compound	space group	system	functional	calculated band gap [eV]
CrMo3Ru2	R-3m, no. 166	+2.4% biaxial strain in the (11-20) plane	HISS	0.0
Cs2TlVSe4	I-42m	-0.75% uniaxial strain along [110]	HSE06	2.6